We ran r2SCAN on tetragonal Sc$_5$InGa$_2$ (space group No. 140) and found that its magnetic moment is 0.16 μB/atom.

When CsTlNpF6 (space group P312) is calculated with r²SCAN+U, the magnetic moment is 0.33 μB/atom.

We ran r²SCAN+U on rhombohedral Pu$_7$SeBr$_{12}$ (space group No. 148) and found that its magnetic moment is 2.10 μB/atom.

We ran r2SCAN on CaV4S8 (space group Cm) and found that its magnetic moment is 0.46 μB/atom.

When monoclinic Ni$_3$Pa(BO$_3$)$_4$ (space group No. 5) is calculated with r²SCAN+U, the magnetic moment is 0.25 μB/atom.

When BaSr2CoF8 (space group P2/m) is calculated with r²SCAN+U, the magnetic moment is 0.00 μB/atom.

We ran r2SCAN on tetragonal Pd2RhCr (space group P4/mmm) and found that its magnetic moment is 0.00 μB/atom.

When tetragonal K$_2$VBr$_4$F$_2$ (space group No. 139) is calculated with r²SCAN+U+rVV10, the magnetic moment is 0.00 μB/atom.

When orthorhombic EuAg$_2$SiS$_4$ (space group No. 23) is calculated with r2SCAN, the magnetic moment is 0.88 μB/atom.

When monoclinic NbP$_2$O$_7$ (space group No. 4) is calculated with r2SCAN, the magnetic moment is 0.10 μB/atom.

When monoclinic K$_2$(BF$_4$)F$_2$ (space group No. 8) is calculated with r2SCAN, the magnetic moment is 0.00 μB/atom.

When monoclinic Sr$_3$CeTi$_4$O$_{12}$ (space group No. 6) is calculated with r²SCAN+U, the magnetic moment is 0.00 μB/atom.

We ran r2SCAN on orthorhombic MgNi$_6$Sb (space group No. 25) and found that its magnetic moment is 0.00 μB/atom.

We ran r²SCAN+rVV10 on Cs3Ac2NpSe6 (space group C2/m) and found that its magnetic moment is 0.00 μB/atom.

When monoclinic Li$_4$Ni$_3$Mn(PO$_4$)$_4$ (space group No. 6) is calculated with r²SCAN+U, the magnetic moment is 0.11 μB/atom.

We ran r2SCAN on triclinic Bi$_2$AuPuO$_8$ (space group No. 2) and found that its magnetic moment is 0.08 μB/atom.

We ran r2SCAN on orthorhombic TiV$_2$Sb (space group No. 40) and found that its magnetic moment is 0.00 μB/atom.

When ThCr2Si2-type LaCo$_2$P$_2$ is calculated with r2SCAN, the magnetic moment is 0.00 μB/atom. As measured, it has a saturation moment per atom of 0.156 μB (tetragonal, magnetic measurement).

When tetragonal YSc$_2$MgN (space group No. 123) is calculated with r2SCAN, the magnetic moment is 0.07 μB/atom.

We ran r²SCAN+U on Li6Np2O7 (space group P-1) and found that its magnetic moment is 0.00 μB/atom.

We ran r2SCAN on Ba2Pb2YCu3O8 (space group P2221) and found that its magnetic moment is 0.00 μB/atom.

We ran r2SCAN on hexagonal MnCo$_6$As$_4$ (space group No. 187) and found that its magnetic moment is 0.68 μB/atom.

We ran r²SCAN+rVV10 on monoclinic C$_{13}$H$_{14}$Cl$_2$CoN$_2$ (space group No. 11) and found that its magnetic moment is 0.00 μB/atom.

We ran r²SCAN+rVV10 on Li3PuCl8 (space group R-3m) and found that its magnetic moment is 0.00 μB/atom.